DFT results

Crystal & Symmetry & Functional & Result \\
\hline
CsRb2CoCl5 & I4/mcm & r2SCAN+U+rVV10 & Bader partial charge averaged over Cs sites 0.87 e; Bader partial charge averaged over Rb sites 0.86 e; Bader partial charge averaged over Co sites 1.20 e; Bader partial charge averaged over Cl sites -0.76 e \\
TiWRh6 & P4/mmm & r2SCAN & Bader partial charge averaged over Ti sites 1.56 e; Bader partial charge averaged over W sites 1.13 e; Bader partial charge averaged over Rh sites -0.45 e \\
CrTaO4 & C2/m & r2SCAN+U & Bader partial charge averaged over Cr sites 1.92 e; Bader partial charge averaged over Ta sites 2.99 e; Bader partial charge averaged over O sites -1.23 e \\
La2I5 & P21/m & r2SCAN+rVV10 & Bader partial charge averaged over La sites 1.66 e; Bader partial charge averaged over I sites -0.66 e \\
YbUTe4 & Imm2 & r2SCAN+rVV10 & Bader partial charge averaged over Yb sites 1.57 e; Bader partial charge averaged over U sites 1.71 e; Bader partial charge averaged over Te sites -0.82 e \\
Ca2FeN2 & Pnma & r2SCAN & Bader partial charge averaged over Ca sites 1.41 e; Bader partial charge averaged over Fe sites 0.66 e; Bader partial charge averaged over N sites -1.74 e \\
Fe3V2W(PO4)6 & R3 & r2SCAN+U & Bader partial charge averaged over Fe sites 2.05 e; Bader partial charge averaged over V sites 1.66 e; Bader partial charge averaged over W sites 2.98 e; Bader partial charge averaged over P sites 3.90 e; Bader partial charge averaged over O sites -1.49 e \\
Ba2Pd6InAs & R-3m & r2SCAN & Bader partial charge averaged over Ba sites 1.35 e; Bader partial charge averaged over Pd sites -0.50 e; Bader partial charge averaged over In sites 0.44 e; Bader partial charge averaged over As sites -0.17 e \\
Rb3PaPo4 & Cmmm & r2SCAN+rVV10 & Bader partial charge averaged over Rb sites 0.76 e; Bader partial charge averaged over Pa sites 1.81 e; Bader partial charge averaged over Po sites -1.02 e \\
Sr2Cu3Zn5 & P-4m2 & r2SCAN & Bader partial charge averaged over Sr sites 1.38 e; Bader partial charge averaged over Cu sites -0.45 e; Bader partial charge averaged over Zn sites -0.28 e \\
La2AgZn & Pmm2 & r2SCAN & Bader partial charge averaged over La sites 1.16 e; Bader partial charge averaged over Ag sites -1.27 e; Bader partial charge averaged over Zn sites -1.06 e \\
Hg2PuF4 & C2/m & r2SCAN+U & Bader partial charge averaged over Hg sites 0.25 e; Bader partial charge averaged over Pu sites 2.55 e; Bader partial charge averaged over F sites -0.76 e \\
C10H10Cl4OTi2 & P21/c & r2SCAN+rVV10 & Bader partial charge averaged over Ti sites 2.03 e; Bader partial charge averaged over H sites 0.11 e; Bader partial charge averaged over C sites -0.16 e; Bader partial charge averaged over O sites -1.09 e; Bader partial charge averaged over Cl sites -0.60 e \\
C22H14Br2F4N6O2Zn & C2 & r2SCAN+rVV10 & Bader partial charge averaged over Zn sites 1.10 e; Bader partial charge averaged over C sites 0.49 e; Bader partial charge averaged over O sites -1.21 e; Bader partial charge averaged over N sites -1.32 e; Bader partial charge averaged over H sites 0.17 e; Bader partial charge averaged over Br sites -0.60 e \\
Zr3Rh2IrGa3 & P-62m & r2SCAN & Bader partial charge averaged over Zr sites 1.65 e; Bader partial charge averaged over Rh sites -1.66 e; Bader partial charge averaged over Ir sites -1.60 e; Bader partial charge averaged over Ga sites -0.01 e \\
EuRhF6 & P-1 & r2SCAN & Bader partial charge averaged over Eu sites 2.26 e; Bader partial charge averaged over Rh sites 1.78 e; Bader partial charge averaged over F sites -0.67 e \\
K3In2I5 & C2/m & r2SCAN+rVV10 & Bader partial charge averaged over K sites 0.82 e; Bader partial charge averaged over In sites 0.63 e; Bader partial charge averaged over I sites -0.75 e \\
CsBa2Mn2H11 & I4/mmm & r2SCAN & Bader partial charge averaged over Cs sites 0.82 e; Bader partial charge averaged over Ba sites 1.43 e; Bader partial charge averaged over Mn sites 1.19 e; Bader partial charge averaged over H sites -0.55 e \\
LiTlCeBr6 & P-31c & r2SCAN+rVV10 & Bader partial charge averaged over Li sites 0.91 e; Bader partial charge averaged over Tl sites 0.73 e; Bader partial charge averaged over Ce sites 2.05 e; Bader partial charge averaged over Br sites -0.62 e \\
CaAgBi2 & P4/mmm & r2SCAN+rVV10 & Bader partial charge averaged over Ca sites 1.35 e; Bader partial charge averaged over Ag sites -0.24 e; Bader partial charge averaged over Bi sites -0.56 e \\
SrPdIn2Si & I4mm & r2SCAN & Bader partial charge averaged over Sr sites 1.41 e; Bader partial charge averaged over Pd sites -1.05 e; Bader partial charge averaged over In sites 0.17 e; Bader partial charge averaged over Si sites -0.70 e \\
Nb5Ga13 & Cmmm & r2SCAN & Bader partial charge averaged over Nb sites 0.75 e; Bader partial charge averaged over Ga sites -0.29 e \\
La4Bi2SbP & P2/m & r2SCAN+rVV10 & Bader partial charge averaged over La sites 1.60 e; Bader partial charge averaged over Bi sites -1.51 e; Bader partial charge averaged over Sb sites -1.60 e; Bader partial charge averaged over P sites -1.78 e \\
Sr3CoTaO7 & Fmm2 & r2SCAN+U & Bader partial charge averaged over Sr sites 1.61 e; Bader partial charge averaged over Co sites 1.68 e; Bader partial charge averaged over Ta sites 3.00 e; Bader partial charge averaged over O sites -1.36 e \\